DFT results

cubic Ir (space group Fm-3m, #225), self-supporting film (orientation (111), thickness 1.78 nm), slab of 8 atomic layers, ordered O adlayer (7.8 atoms/nm²) on the top surface, 300 K, transport along [10-1] / PBEsol + non-self-consistent spin-orbit coupling on rescaled r2SCAN geometries (remark: not checked against measurements) / width-normalized ballistic conductance at ΔE_F = -0.2 eV: 29.9 G₀/nm / width-normalized ballistic conductance at ΔE_F = -0.1 eV: 29.4 G₀/nm / width-normalized ballistic conductance at ΔE_F = +0.1 eV: 28.6 G₀/nm / width-normalized ballistic conductance at ΔE_F = +0.2 eV: 28.5 G₀/nm
cubic Al3Sc (space group Pm-3m, #221), self-supporting film (orientation (110), thickness 1.3 nm), 9 atomic planes, both outermost planes Al, [1-10] transport at 300 K / DFT-r2SCAN (remark: not checked against measurements) / ballistic-limit G/W: 7.24 G₀/nm / ballistic conductance normalised to cross-sectional area: 0.432 ×10¹⁵ S/m² / specific ballistic conductance (G/A) divided by its bulk value: 0.755 / conductivity relative to bulk at the same constant relaxation time: 0.442
PtSi (space group Pnma), free-standing 0.72 nm thick (010) film, 4 atomic layers, 300 K, current along [001] / PBEsol + non-self-consistent spin-orbit coupling on rescaled r2SCAN geometries (remark: not checked against measurements) / ballistic-limit G/W: 3.46 G₀/nm / ballistic conductance normalised to cross-sectional area: 0.372 ×10¹⁵ S/m² / specific ballistic conductance (G/A) divided by its bulk value: 0.956 / conductivity relative to bulk at the same constant relaxation time: 0.491
Cu (space group Fm-3m), free-standing 0.41 nm thick (111) film, 2 atomic layers, 300 K, current along [10-1] / PBEsol on rescaled r2SCAN geometries (remark: not checked against measurements) / ballistic-limit G/W: 7.00 G₀/nm / ballistic conductance normalised to cross-sectional area: 1.32 ×10¹⁵ S/m² / specific ballistic conductance (G/A) divided by its bulk value: 1.11 / conductivity relative to bulk at the same constant relaxation time: 1.08
cubic Al (space group Fm-3m, #225), self-supporting film (orientation (100), thickness 0.4 nm), 2 monolayers, 300 K, transport along [001] / PBEsol on rescaled r2SCAN geometries (remark: not checked against measurements) / width-normalized ballistic conductance at ΔE_F = -0.2 eV: 8.79 G₀/nm / width-normalized ballistic conductance at ΔE_F = -0.1 eV: 8.83 G₀/nm / width-normalized ballistic conductance at ΔE_F = +0.1 eV: 8.99 G₀/nm / width-normalized ballistic conductance at ΔE_F = +0.2 eV: 9.59 G₀/nm
cubic NZr (space group Fm-3m, #225), self-supporting film (orientation (110), thickness 0.49 nm), 3 monolayers, 300 K, transport along [001] / PBEsol on rescaled r2SCAN geometries (remark: not checked against measurements) / width-normalized ballistic conductance at ΔE_F = -0.2 eV: 3.41 G₀/nm / width-normalized ballistic conductance at ΔE_F = -0.1 eV: 3.60 G₀/nm / width-normalized ballistic conductance at ΔE_F = +0.1 eV: 3.97 G₀/nm / width-normalized ballistic conductance at ΔE_F = +0.2 eV: 4.07 G₀/nm
cubic Rh (space group Fm-3m, #225), self-supporting film (orientation (111), thickness 2.2 nm), 10 monolayers, 300 K, transport along [1-21] / RPBE on rescaled r2SCAN geometries (remark: not checked against measurements; functionals differ widely on its moments) / ballistic-limit G/W: 51.1 G₀/nm / ballistic conductance normalised to cross-sectional area: 1.78 ×10¹⁵ S/m² / specific ballistic conductance (G/A) divided by its bulk value: 0.788 / conductivity relative to bulk at the same constant relaxation time: 0.647
RuAl (space group Pm-3m), free-standing 1.94 nm thick (100) film, 13 atomic layers, both faces Al-terminated, 300 K, current along [011] / PBEsol + non-self-consistent spin-orbit coupling on rescaled r2SCAN geometries (remark: not checked against measurements) / width-normalized ballistic conductance at ΔE_F = -0.2 eV: 30.5 G₀/nm / width-normalized ballistic conductance at ΔE_F = -0.1 eV: 28.1 G₀/nm / width-normalized ballistic conductance at ΔE_F = +0.1 eV: 22.6 G₀/nm / width-normalized ballistic conductance at ΔE_F = +0.2 eV: 19.4 G₀/nm
hexagonal Ru (space group P6_3/mmc, #194), self-supporting film (orientation (0001), thickness 0.64 nm), slab of 3 atomic layers, ordered H adlayer (7.9 atoms/nm²) on the top surface, 300 K, transport along [1-100] / PBEsol on rescaled r2SCAN geometries (remark: not checked against measurements) / width-normalized ballistic conductance at ΔE_F = -0.2 eV: 11.8 G₀/nm / width-normalized ballistic conductance at ΔE_F = -0.1 eV: 12.2 G₀/nm / width-normalized ballistic conductance at ΔE_F = +0.1 eV: 12.6 G₀/nm / width-normalized ballistic conductance at ΔE_F = +0.2 eV: 12.8 G₀/nm
cubic Mo (space group Im-3m, #229), self-supporting film (orientation (110), thickness 1.12 nm), slab of 5 atomic layers, ordered F adlayer (7.1 atoms/nm²) on the top surface, 300 K, transport along [1-1-1] / PBEsol on rescaled r2SCAN geometries (remark: not checked against measurements) / width-normalized ballistic conductance at ΔE_F = -0.2 eV: 15.8 G₀/nm / width-normalized ballistic conductance at ΔE_F = -0.1 eV: 16.1 G₀/nm / width-normalized ballistic conductance at ΔE_F = +0.1 eV: 15.6 G₀/nm / width-normalized ballistic conductance at ΔE_F = +0.2 eV: 16.7 G₀/nm
MoP (space group P-6m2), free-standing 1.78 nm thick (11-20) film, 11 atomic layers, 300 K, current along [1-100] / RPBE on rescaled r2SCAN geometries (remark: not checked against measurements; functionals differ widely on its moments) / ballistic-limit G/W: 8.27 G₀/nm / ballistic conductance normalised to cross-sectional area: 0.358 ×10¹⁵ S/m² / specific ballistic conductance (G/A) divided by its bulk value: 0.599 / conductivity relative to bulk at the same constant relaxation time: 0.264
cubic NTi (space group Fm-3m, #225), self-supporting film (orientation (100), thickness 0.64 nm), slab of 3 atomic layers, ordered F adlayer (5.6 atoms/nm²) on the top surface, 300 K, transport along [011] / PBEsol on rescaled r2SCAN geometries (remark: not checked against measurements) / width-normalized ballistic conductance at ΔE_F = -0.2 eV: 7.47 G₀/nm / width-normalized ballistic conductance at ΔE_F = -0.1 eV: 7.35 G₀/nm / width-normalized ballistic conductance at ΔE_F = +0.1 eV: 7.65 G₀/nm / width-normalized ballistic conductance at ΔE_F = +0.2 eV: 8.66 G₀/nm